Calculated properties

## Pd6Sn2Si (P-62m)
PET-MAD-S 1.6 (machine-learned potential) results
bulk modulus: 136 GPa

## Ga2Al2Te5Se (P1)
PET-OMat-S (machine-learned potential) results
bulk modulus: 20 GPa

## rock-salt GaAs (Fm-3m)
PBEsol results
bulk modulus: 83 GPa
observed: GaAs (zincblende, F-43m): bulk modulus = 75.5 GPa (300 K)

## ZrCrAlC (P-6m2)
PBEsol results
bulk modulus: 124 GPa

## Cu5Al2 (R-3m, #166)
EAM (force field) results
bulk modulus: 151 GPa

## Rb2K2Mg4Bi3Sb (I4mm, #107)
PET-OMAD-S (machine-learned potential) results
bulk modulus: 20 GPa

## In2BSb3 (I-4m2, #119)
PBEsol results
bulk modulus: 54 GPa

## Ti2ZrNi4Si4 (Immm, #71)
PET-OMat-S (machine-learned potential) results
bulk modulus: 166 GPa

## BaSrCa2Cu2N2 (Amm2)
PBEsol results
bulk modulus: 46 GPa

## Ba2SrS3 (P-3m1, #164)
AM05 results
bulk modulus: 46 GPa

## LaYRu2Si2 (P4mm)
SevenNet-0 (machine-learned potential) results
bulk modulus: 63 GPa

## Mg2Zr2Cd (I4/mmm)
MACE-MPA-0 (machine-learned potential) results
bulk modulus: 62 GPa

## BaAuSn (P-6m2, #187)
PBEsol results
bulk modulus: 42 GPa

## BiSbSeTe2 (Cm, #8)
MACE-MPA-0+D3(BJ) (machine-learned potential) results
bulk modulus: 35 GPa

## KLi2AgI4 (Aem2, #39)
PBEsol results
bulk modulus: 14 GPa

## Mg3Y3PtSi2 (P-62m, #189)
PBEsol results
bulk modulus: 82 GPa

## Pt4Cu (R-3m, #166)
MEAM (force field) results
bulk modulus: 243 GPa

## Nb2Al3Pt3 (Pmmn, #59)
PET-OMAD-S (machine-learned potential) results
bulk modulus: 177 GPa

## Y5Sc3C2N2S4 (Cm)
PET-OMat-S (machine-learned potential) results
bulk modulus: 114 GPa

## La4Ir2Rh (C2/m, #12)
PET-OMat-S (machine-learned potential) results
bulk modulus: 54 GPa

## Ti4TaRu (C2/m)
MACE-MPA-0 (machine-learned potential) results
bulk modulus: 166 GPa

## La8As3PSe4 (C2, #5)
PET-OMAD-S (machine-learned potential) results
bulk modulus: 72 GPa

## Mg3ZnGa2P2N8 (P1, #1)
PBEsol results
bulk modulus: 171 GPa

## Ti6W3Co2Ni (Cmmm, #65)
EAM (force field) results
bulk modulus: 165 GPa